Computed values

Within DD-r2SCAN, interstitial H in 3C-SiC (F-43m) (net spin 1 μB at charge 0 and 0 μB at charge -1, in a metastable form at charge 0) (remark: one charge is never the lowest (negative U); such values missed their lab check) is found to have a relaxation energy in charge state 0, from the equilibrium geometry of charge state -1 of 0.53 eV, a Huang–Rhys factor for lattice relaxation after the charge-state change -1 → 0, evaluated in charge state 0 of 7.6, an energy of the effective phonon mode at charge 0, 1D configuration coordinate for the 0/-1 transition of 65 meV, a relaxation energy in charge state -1, from the equilibrium geometry of charge state 0 of 0.52 eV, a Huang–Rhys factor for lattice relaxation after the charge-state change 0 → -1, evaluated in charge state -1 of 7.3 and an energy of the effective phonon mode at charge -1, 1D configuration coordinate for the 0/-1 transition of 66 meV.
The hafnium vacancy neighboring the oxygen vacancy in monoclinic hafnium(IV) oxide (P21/c) (on O bonded to 3 Hf at 2.08 Å on average, magnetization 0 μB per cell at charge -2 and 1 μB per cell at charge -3, not the lowest-energy form at charge -3) was studied in HSE06 (remark: such values missed their lab check), where its relaxation energy in charge state -2, from the equilibrium geometry of charge state -3 equals 1.46 eV, its Huang–Rhys factor for lattice relaxation after the charge-state change -3 → -2, evaluated in charge state -2 equals 49, its energy of the effective phonon mode at charge -2, 1D configuration coordinate for the -2/-3 transition equals 26 meV and its energy of the effective phonon mode at charge -3, 1D configuration coordinate for the -2/-3 transition equals 26 meV.
A substitutional copper impurity at the aluminum site in corundum (aluminum(III) oxide) (M_tot = 1 μ_B at q = -1, M_tot = 0 μ_B at q = -2) was studied in DD-r2SCAN (remark: such values missed their lab check), where its relaxation energy in charge state -1, from the equilibrium geometry of charge state -2 equals 1.65 eV, its Huang–Rhys factor for lattice relaxation after the charge-state change -2 → -1, evaluated in charge state -1 equals 41, its energy of the effective phonon mode at charge -1, 1D configuration coordinate for the -1/-2 transition equals 34 meV, its relaxation energy in charge state -2, from the equilibrium geometry of charge state -1 equals 1.59 eV, its Huang–Rhys factor for lattice relaxation after the charge-state change -1 → -2, evaluated in charge state -2 equals 49 and its energy of the effective phonon mode at charge -2, 1D configuration coordinate for the -1/-2 transition equals 26 meV.
Within HISS, a substitutional aluminum impurity at the silicon site neighboring a hydrogen interstitial in alpha-quartz silicon(IV) oxide (M_tot = 1 μ_B at q = -1, M_tot = 0 μ_B at q = -2) (remark: one charge is never the lowest (negative U); the pair isn't bound at some charges; such values missed their lab check) is found to have a relaxation energy in charge state -1, from the equilibrium geometry of charge state -2 of 2.81 eV and a relaxation energy in charge state -2, from the equilibrium geometry of charge state -1 of 2.69 eV.